an O vacancy near the interface of amorphous SiO2 on β-Ga2O3(-201) (1.2 Å into the β-Ga2O3 from interface 2, total charge +1, reaction: H in the O vacancy → the vacancy + H on a nearby anion) was studied in HSE06 + transition-state theory with a kT/h prefactor (remark: one path at one site in one model; not checked against measurements), where its log10 of the ZPE-corrected forward rate constant in s⁻¹ at 125 °C equals -12.5, its log10 of the ZPE-corrected forward rate constant in s⁻¹ at 400 °C equals -1.9, its zero-point-corrected log10 of the reverse reaction rate in s⁻¹ at 125 °C equals 7.3 and its zero-point-corrected log10 of the reverse reaction rate in s⁻¹ at 400 °C equals 9.9.
a Si dangling bond (backed by three O) near the interface of SiO2 on Si0.75Ge0.25(110) strained to Si (4.3 Å into the amorphous SiO2 from interface 2, total charge 0, reaction: Si-H + HF → Si-F + H2) was studied in RPBE + transition-state theory with a kT/h prefactor (remark: one path at one site in one model; not checked against measurements), where its log10 of the ZPE-corrected forward rate constant in s⁻¹ at 125 °C equals -5.7 and its log10 of the ZPE-corrected forward rate constant in s⁻¹ at 400 °C equals 2.2.
the arsenic dangling bond with two Ga back-bond neighbors near the interface between Al<sub>2</sub>O<sub>3</sub> and As-terminated GaAs(001) (0.7 Å into the GaAs from interface 1, the upper As-terminated (001) face of GaAs against Al2O3, total charge 0, reaction: among the atoms of As• + NH3, a step that breaks As-As, Al-N and N-H and forms As-N, As-H and Al-N) was studied in LC-ωPBE + transition-state theory with a kT/h prefactor (remark: one path at one site in one model; a more direct path may be much lower; the dangling bond's spin starts on another atom; more than one step, with one saddle converged; not checked against measurements), where its log10 of the ZPE-corrected forward rate constant in s⁻¹ at 125 °C equals -21.1, its log10 of the ZPE-corrected forward rate constant in s⁻¹ at 400 °C equals -7.0, its zero-point-corrected log10 of the reverse reaction rate in s⁻¹ at 125 °C equals -13.2 and its zero-point-corrected log10 of the reverse reaction rate in s⁻¹ at 400 °C equals -2.3.
Within RPBE + transition-state theory with a kT/h prefactor, a non-defective Si-O bond near the SiO<sub>2</sub>-on-4H-SiC interface (polar faces, model 4) (1.4 Å into the amorphous SiO2 from interface 1, the Si face, (0001), of 4H-SiC against SiO2, total charge 0, reaction: Si-O + H2O → Si-OH + H-O) (remark: one path at one site in one model; not checked against measurements) is found to have a log10 of the ZPE-corrected forward rate constant in s⁻¹ at 125 °C of -5.6, a log10 of the ZPE-corrected forward rate constant in s⁻¹ at 400 °C of 2.2, a zero-point-corrected log10 of the reverse reaction rate in s⁻¹ at 125 °C of 8.1 and a zero-point-corrected log10 of the reverse reaction rate in s⁻¹ at 400 °C of 10.3.
Within HISS + transition-state theory with a kT/h prefactor, V_N near the SiO<sub>2</sub>/GaN interface on the polar faces of GaN (0.7 Å into the GaN from interface 2, the N face, (000-1), of GaN against SiO2, total charge +1, reaction: among the atoms of the N vacancy + H2, a step that breaks Ga-H and Si-H and forms Ga-H and Si-H) (remark: one path at one site in one model; a more direct path may be much lower; not checked against measurements) is found to have a log10 of the ZPE-corrected forward rate constant in s⁻¹ at 125 °C of 1.7 and a log10 of the ZPE-corrected forward rate constant in s⁻¹ at 400 °C of 6.5.
a regular Zr-O bond near the interface of amorphous ZrO2 on amorphous Al2O3 (1.3 Å into the amorphous ZrO2 from interface 1, total charge 0, reaction: Zr-O + H2 → Zr-H + H-O) was studied in HSE06 + transition-state theory with a kT/h prefactor (remark: one path at one site in one model; an end point may not be fully relaxed; more than one step, with one saddle converged; not checked against measurements), where its log10 of the ZPE-corrected forward rate constant in s⁻¹ at 125 °C equals 9.2 and its log10 of the ZPE-corrected forward rate constant in s⁻¹ at 400 °C equals 10.9.
Within r2SCAN + transition-state theory with a kT/h prefactor, a Si dangling bond (backed by three Si, a centre of the Pb family) near the interface of (001) silicon with a SiO<sub>2</sub> overlayer (0.9 Å into the Si from interface 1, total charge -1, reaction: Si-H + H in a bond of the channel → bare Si + H2) (remark: one path at one site in one model; the bonds that change differ from those named; the reactants have a lower arrangement; the same calculation in HSE06 missed its lab check) is found to have a log10 of the ZPE-corrected forward rate constant in s⁻¹ at 125 °C of 9.9 and a log10 of the ZPE-corrected forward rate constant in s⁻¹ at 400 °C of 11.4.
Within r2SCAN+rVV10 + transition-state theory with a kT/h prefactor, V_O near an interface of the Al-doped HfO<sub>2</sub>/SiO<sub>2</sub>/Si(001) stack (0.8 Å into the amorphous SiO2 from interface 2, the first interface of SiO2 with HfO2, total charge 0, reaction: Si-Si + H2 → Si-H + H-Si) (remark: one path at one site in one model; may include a change elsewhere in the stack; not checked against measurements) is found to have a log10 of the ZPE-corrected forward rate constant in s⁻¹ at 125 °C of -20.7, a log10 of the ZPE-corrected forward rate constant in s⁻¹ at 400 °C of -6.7, a zero-point-corrected log10 of the reverse reaction rate in s⁻¹ at 125 °C of -22.2 and a zero-point-corrected log10 of the reverse reaction rate in s⁻¹ at 400 °C of -7.6.
Within HSE06 + transition-state theory with a kT/h prefactor, a V_O defect in the vicinity of the interface between HfO<sub>2</sub>/SiO<sub>2</sub> and Si<sub>0.5</sub>Ge<sub>0.5</sub>(001) coherently strained to Si (0.7 Å into the amorphous SiO2 from interface 1, the upper (001) face of Si0.5Ge0.5 against SiO2, total charge 0, reaction: Si-Si + H2O → Si-OH + H-Si) (remark: one path at one site in one model; not checked against measurements) is found to have a log10 of the ZPE-corrected forward rate constant in s⁻¹ at 125 °C of 4.3, a log10 of the ZPE-corrected forward rate constant in s⁻¹ at 400 °C of 8.0, a zero-point-corrected log10 of the reverse reaction rate in s⁻¹ at 125 °C of -12.8 and a zero-point-corrected log10 of the reverse reaction rate in s⁻¹ at 400 °C of -2.0.
Within HSE06 + transition-state theory with a kT/h prefactor, silicon dangling bond with two Si neighbors and one O neighbor, near the interface between Si(001) and HfO<sub>2</sub> (0.6 Å into the Si from interface 2, the lower (001) face of Si against HfO2, total charge 0, reaction: Si-H + HF → Si-F + H2) (remark: one path at one site in one model; not checked against measurements) is found to have a log10 of the ZPE-corrected forward rate constant in s⁻¹ at 125 °C of -0.3, a log10 of the ZPE-corrected forward rate constant in s⁻¹ at 400 °C of 5.4, a zero-point-corrected log10 of the reverse reaction rate in s⁻¹ at 125 °C of -16.6 and a zero-point-corrected log10 of the reverse reaction rate in s⁻¹ at 400 °C of -4.3.
a Si dangling bond (backed by one Ge, one O and one Si) near the interface of HfO<sub>2</sub>/SiO<sub>2</sub> on Si<sub>0.75</sub>Ge<sub>0.25</sub>(001) strained to Si (0.6 Å into the Si0.75Ge0.25 from interface 1, the upper (001) face of Si0.75Ge0.25 against SiO2, total charge -1, reaction: Si-H + H in a bond of the channel → bare Si + H2) was studied in r2SCAN + transition-state theory with a kT/h prefactor (remark: one path at one site in one model; the bonds that change differ from those named; only one step of a longer route, starting from an intermediate; the same calculation in HSE06 missed its lab check), where its log10 of the ZPE-corrected forward rate constant in s⁻¹ at 125 °C equals 0.4, its log10 of the ZPE-corrected forward rate constant in s⁻¹ at 400 °C equals 5.7, its zero-point-corrected log10 of the reverse reaction rate in s⁻¹ at 125 °C equals 4.6 and its zero-point-corrected log10 of the reverse reaction rate in s⁻¹ at 400 °C equals 8.2.
regular O atom near the a-Al<sub>2</sub>O<sub>3</sub>/a-In<sub>3</sub>GaZn<sub>2</sub>O<sub>8</sub> interface (2.0 Å into the amorphous Al2O3 from interface 1, total charge +1, reaction: O-H → H on another O, sought towards the channel's middle) was studied in HSE06 + transition-state theory with a kT/h prefactor (remark: one path at one site in one model; not checked against measurements), where its log10 of the ZPE-corrected forward rate constant in s⁻¹ at 125 °C equals -0.3, its log10 of the ZPE-corrected forward rate constant in s⁻¹ at 400 °C equals 5.3, its zero-point-corrected log10 of the reverse reaction rate in s⁻¹ at 125 °C equals -4.3 and its zero-point-corrected log10 of the reverse reaction rate in s⁻¹ at 400 °C equals 3.0.